gas-phase reaction VCl3(NHtBu) → VCl3 + NHtBu
functional: a collision-limit estimate on ωB97M(2)//PBE0-D3(BJ)
remark: not checked against measurements
log10(k∞,max/s⁻¹) at 200 °C: -15.0
log10(k∞,max/s⁻¹) at 300 °C: -8.9
log10(k∞,max/s⁻¹) at 400 °C: -4.7

sinoite (Si₂N₂O), H in an interstitial position, net spin 0 μB at charge +1 and 1 μB at charge 0
functional: HSE06 hybrid DFT
remark: a lower electronic state was found; one charge is never the lowest (negative U); the carrier changes its orbital on the way; one vibration describes it poorly; such barriers missed their lab check, and real ones can be far lower
E_b,p (classical, CC diagram, q = 0 before capture): 0.07 eV

polar Pca2₁ phase of Hf₀.₅Zr₀.₅O₂ with 6.25 cat.% Ce, (001) film at -3% biaxial strain, one quasi-random Hf15Zr15Ce2O64 cell, single domain, axis 1 the long one and 3 along the polarization as counted from fluorite
functional: r2SCAN meta-GGA
remark: not checked against measurements; functionals disagree widely
piezoelectric coefficient e33: -0.43 C m⁻²

Ge (space group No. 227), interstitial Fe at the intrinsic stacking fault on (111), charge 0
functional: HSE06 on r2SCAN geometries (VASP)
remark: not checked against measurements
minimum segregation energy over the fault sites (E_seg < 0 when bound): -0.036 eV

organosilicate glass (SiCOH) with CH2 as a quarter of its bridges (modelled as Si32C16O48H32), one Ne atom, at one cell's bottleneck, in a ring of 8 Si, 2 C and 6 O atoms, centred 2.15 Å from the nearest atom of the undisturbed glass, closest contact Ne to H 2.24 Å, at the transition state
functional: r2SCAN+rVV10
remark: the glass is a bond-switching model
net atomic charge on Ne (Bader): -0.03 e
max. atomic displ. (host atoms): 0.34 Å
glass strain energy: 0.10 eV

amorphous HfO₂ with no terminating surface groups, reaction HfCl4 → HfCl3* + Cl*, 1.19 nm² cell
functional: ωB97M-V//r2SCAN+rVV10
remark: not checked against measurements; one patch of a glass that a learned potential made; other bonds change too
ΔE_r for forming the adsorbed products from the non-interacting reactants: -4.16 eV

aqueous-phase [Ti(C₆H₆NO₆)(OH)(H₂O)], distorted octahedral, singlet, ligand bound by 1 amine N and 3 carboxyl O; ligand, in any protonation state: nitrilotriacetate
functional: ωB97M-V/SMD//B3LYP-D4 with no outer waters
energy of the highest occupied molecular orbital: -10.424 eV
orbital energy of the possibly diffuse LUMO: -0.549 eV
implicit solvation energy: -178.6 kJ mol⁻¹
μ: 11.37 D

ZnO (P63mc) with In on 6.25% of the Zn sites (2.6×10²¹ cm⁻³), periodic array of neutral dopants, at the undoped r2SCAN lattice, no spin-orbit coupling
functional: LAK on r2SCAN geometries
remark: the same calculation in HSE06 missed its lab check
electron optical mass: 0.601 m_0
unscreened plasma energy ħω_p: 2.46 eV

gas-phase electron-impact dissociative ionization Mo(CO)₅(OH₂) + e⁻ → CO⁺ + Mo(CO)₄(OH₂) + 2e⁻
functional: ωB97M-V//ωB97X-D3(BJ)
remark: not checked against measurements
thermochemical reaction threshold ΔE(0 K): 15.57 eV

one Re adatom on Stone-Wales-defective free-standing graphene
functional: rev-vdW-DF2 on r2SCAN+rVV10 geometries
remark: not checked against measurements
E_b for penetration through the sheet, from the landing site: 3.09 eV

B1 MgO with 4 substitutional Be on the Mg sublattice per 16-formula-unit supercell, lowest arrangement found, stress-free, space group Pmn21, pseudocubic axes a ≤ b ≤ c
functional: r2SCAN+rVV10
remark: this method missed its lab check
soft-mode wavenumber along a: 355 cm^-1
frequency of the b-polarised soft phonon: 355 cm^-1
soft-mode frequency ω_s in the c direction: 335 cm^-1
a-axis soft-mode contribution normalized to the a-axis ionic dielectric constant: 0.10
proportion of the ionic dielectric response along b arising from the soft phonon: 0.10
relative weight of the soft mode in the phonon part of the permittivity (E ∥ c): 0.16

LuTe₃ (lutetium telluride) (space group No. 63), r2SCAN structure, axes a < c < b
functional: HSE06 hybrid DFT
remark: without dispersion, so weakly bound layers or chains may lie too far apart
mean Fermi velocity v_F: 17.2 ×10⁵ m/s

unimolecular decomposition CF₃OO⁻ → O⁻ + CF₃O in vacuum, parent molecule: trifluoromethylperoxyl radical
functional: ωB97M-V//ωB97X-D3(BJ)
remark: not checked against measurements
E_diss at 0 K: 3.59 eV

gaseous IrOBr, name: bromooxoiridium
functional: CCSD(T)//ωB97X-D3(BJ)
remark: not checked against measurements; a ground state's spin is unsure; spin-contaminated
vertical detachment energy of the anion: 2.71 eV

wurtzite ZnO (space group No. 186), missing O atom next to a missing Zn atom, charge +1, spin 1/2, about C1 symmetry, nucleus: Zn with 4 O at 1.93 to 2.00 Å, 2.0 Å from the atom with the most spin, the lower in isotropic coupling's size of 2 such
functional: DD-PBE0 on HSE06 geometries
quadrupole coupling constant of ⁶⁷Zn: 17.3 MHz
net unpaired spin inside the atomic Voronoi polyhedron: 0.005 electrons

4H-SiC(0001), with one H on each top Si atom, (dimethylamino)trimethylsilane adsorbed, 0.98 nm² cell
functional: transition-state theory on r2SCAN+rVV10
remark: not checked against measurements; on the hexagonally stacked one of this polytype's two terraces
log10 k_des (k_des in s⁻¹) for desorption of the intact molecule at 150 °C: 12.9

gas-phase dissociative electron attachment e⁻ + AlCl(NMe2) → AlCl + NMe2⁻
functional: ωB97M-V//ωB97X-D3(BJ)
remark: not checked against measurements
thermochemical reaction threshold ΔE(0 K): 1.22 eV

the aqueous equilibrium [HfCl3(OH)(H2O)2] + Cl⁻ + H⁺ ⇌ [HfCl4(H2O)2] + H2O
functional: r2SCAN-D4/SMD//B3LYP-D4 with no outer waters and a literature proton hydration energy
remark: not checked against measurements, and ωB97M-V/SMD's mean absolute error on binding constants is 8.1 log units
log K at 25 °C: 4.6

a-SiO₂ after densification, reaction Si-O + HF → Si-F + H-O of one molecule with one Si-O bond, at one 1.63 Å bond picked as typical, with the attacked Si bonded to 4 O, and the leaving O to 2 Si at an angle of 131° to the bond
functional: rev-vdW-DF2 on r2SCAN+rVV10 geometries
remark: the same calculation in r2SCAN+rVV10 missed its lab check on reaction energies; the glass is a bond-switching model
reaction energy relative to the gas-phase molecule and the pristine glass (negative = exothermic): 0.48 eV

trigonal LiNbO₃, Cr in an interstitial position
functional: r2SCAN meta-GGA
remark: the guest may have taken a host atom's site
nearest-neighbour Cr–O distance, charge state +6: 1.69 Å
nearest-neighbour Cr–O distance, charge state +5: 1.69 Å
nearest-neighbour Cr–O distance, charge state +4: 1.81 Å
nearest-neighbour Cr–O distance, charge state +3: 1.98 Å

the aqueous cleavage of the Si-N bond of Si(OH)3-NHSiH3 (a cluster model of silicon nitride) by water (helped by NH4⁺), 3 further explicit waters, etchant at 1 mol/L, associative path
functional: PBE0-D3(BJ)/SMD//B3LYP-D4
remark: this method missed its lab check; the change with temperature is unreliable; ωB97M-V's Si-N barriers are far below those from measured etch rates
log10 of the per-bond transition state theory rate in s⁻¹ at 80 °C in 1 M etchant: 1.2

initially bare Al(100), after adsorbing 9.4 H per nm², 1.27 nm² cell
functional: r2SCAN+rVV10
remark: this method missed its lab check on level shifts
electronic work function: 4.29 eV
change in work function from the unmodified surface: -0.13 eV

Ti_6 cluster adsorbed on Ti(0001), lowest flat-lying form
functional: DFT (PBEsol)
remark: the program warned about an electronic state; the slab's magnetism may be an artefact
minimum Ti-Ti interatomic distance in the cluster: 2.70 Å
shortest bond length to surface Ti: 2.43 Å
Hirshfeld net spin population N↑ − N↓ of the cluster: 0.3 μB
binding energy of the cluster to the surface, relative to the free cluster in the same frozen geometry (positive if bound): 19.60 eV

single Ni atom on freestanding single-vacancy (SV) graphene, one C atom removed
functional: HSE06+rVV10 on r2SCAN+rVV10 geometries
remark: not checked against measurements; leaving the opening costs more
E_b for penetration through the sheet, from the landing site: 2.18 eV

H_O (one H on an O site) in amorphous In-Ga-Zn oxide with In:Ga:Zn = 2:3:1, 23 sampled sites that can trap electrons, Fermi level at the conduction band minimum
functional: HSE06 (relaxed in HSE06)
remark: a learned potential made the glass; not checked against measurements
fraction of sites for which q = +1 is the stable charge state: 100 %

isolated iridium adatom at a B step on Ir(111)
functional: transition-state theory on RPBE with r2SCAN+rVV10's prefactor
remark: the same calculation in r2SCAN+rVV10 missed its lab check on barriers
k_hop,down per path (T = 25 °C): 700000 s⁻¹
k_hop,down per path (T = 100 °C): 1.3e+07 s⁻¹
k_hop,down per path (T = 250 °C): 3.9e+08 s⁻¹
k_hop,down per path (T = 400 °C): 2.5e+09 s⁻¹

amorphous indium gallium zinc oxide with an atomic ratio of In:Ga:Zn = 3:1:2, O atom (bonded to 1 In, 1 Ga and 1 Zn; 3.29 Å from the defect) at an O vacancy holding two H (charge +2; as one H on metal and a hydroxyl; the missing O was bonded to 4 In; nearest metals In at 2.0 Å, In at 2.2 Å, In at 2.3 Å, In at 2.5 Å and Ga at 3.5 Å)
functional: LAK on r2SCAN geometries
remark: such values missed their lab check; a learned potential made the glass; includes a lasting rearrangement of the glass
C_Q(¹⁷O): 4.60 MHz

reaction HCl* + O* → OH* + Cl* on Si-terminated MnP-type RhSi(011) (axes b < a < c)
functional: r2SCAN+rVV10//rev-vdW-DF2
remark: not checked against measurements
ΔE_rxn (species adsorbed separately): -2.62 eV

gas-phase dissociative ionization e⁻ + AsH2(NHMe) → AsH2 + NHMe⁺ (rearranged) + 2 e⁻
functional: B2GP-PLYP-D3(BJ)//ωB97X-D3(BJ)
remark: not checked against measurements
thermochemical reaction threshold ΔE(0 K): 8.45 eV

Co (space group No. 194), free-standing 1.27 nm diameter [2-1-10] nanowire, 30 atoms per repeat, 300 K, current along the wire
functional: DFT (PBEsol)
remark: not checked against measurements; a lower magnetic state may have been missed; the k-mesh may miscount a channel
ballistic conductance at E − E_F = -0.2 eV: 19.3 G₀
ballistic conductance at E − E_F = -0.1 eV: 20.6 G₀
ballistic conductance at E − E_F = +0.1 eV: 22.0 G₀
ballistic conductance at E − E_F = +0.2 eV: 22.7 G₀

Hf–O bond-breaking reaction between OH⁻ and Hf(OH)₃-OSi(OH)₃ (hafnium silicate in the cluster approximation) under aqueous conditions, 3 further explicit waters, etchant at 1 mol/L, hydrolysis
functional: ωB97M-V/SMD//B3LYP-D4
remark: this method missed its lab check; includes the metal's uptake of water; the metal may hold too few waters; forms with a further bridge, which can be much lower, were left out
reactant complex (RC) electronic energy relative to infinitely separated reactants: -185.3 kJ mol⁻¹
transition-state electronic energy for Hf–O bond cleavage relative to separated reactants: -133.0 kJ mol⁻¹
ΔE_elec of the product complex vs. separated reactants: -160.5 kJ mol⁻¹

MoP (space group P-6m2), free-standing 1.12 nm thick (10-10) film, 8 atomic layers, unlike faces with the top one P-terminated, with 9.7 H atoms/nm² adsorbed in an ordered layer on the top face
functional: PBEsol on rescaled r2SCAN geometries
remark: not checked against measurements
adsorption energy per H atom relative to ½ H₂ (negative = bound, no ZPE): -0.39 eV